| formula | symmetry | system | functional | remark | EA [eV] | lab value |
|---|---|---|---|---|---|---|
| wurtzite CdTe | P63mc, #186 | (11-20) slab, 4.7 Å film | HSE06@PBE | - | 3.17 | CdTe (cubic, F-43m): electron affinity = 4.28 eV |
| wurtzite GaAs | P63mc, #186 | (10-10) slab, 13.8 Å film | PBE | - | 4.02 | GaAs (F-43m): electron affinity = 4.07 eV (300 K) |
| ordered Ga0.75Al0.25As | Cm, #8 | (010) slab, 5.9 Å film | LDA | - | 4.75 | - |
| In2AlSb3 | P3m1 | (11-20) surface, 4.5 Å film | PBE | - | 3.46 | - |
| CsI | Fm-3m, #225 | (110) slab, 11.1 Å film | PBEsol | - | 1.62 | CsI (Pm-3m): electron affinity = 0.1 eV |
| GeSb2Se2Te2 | R3m | sheet, 1 layer | rev-vdW-DF2 | doubtful | 5.24 | - |
| Hg2Zn3S4Se | Imm2, #44 | (010) slab, 7.9 Å film | r2SCAN+D4 | - | 4.21 | - |
| BaGeF6 | R-3m, #166 | (11-20) slab, 11.2 Å film | PBE+D3 | - | 3.58 | - |
| beta-Ge3N4 | P63/m | (0001) surface, 6.2 Å film | HSE06@PBE | - | 4.82 | - |
| GaAl2As2P | Cm | (010) surface, 10.0 Å film | HSE06@PBE | - | 4.16 | - |
| WSSe | - | atomically thin sheet | r2SCAN | doubtful | 3.49 | - |
| beta-Si3N4 | - | (0001) slab, 5.9 Å film | LDA | - | 4.14 | Si3N4 (amorphous): electron affinity = 2.1 eV |